Computed values

RPBE predicts that Mn substituting for Si at the Σ11 (113)[1-10] symmetric tilt grain boundary in fluorite CoSi₂ (with 1.07 solute atoms per square nanometre) (remark: not checked against measurements) has a segregation energy from the same sort of site in bulk CoSi2 (negative if bound) (most stable site) of -0.42 eV.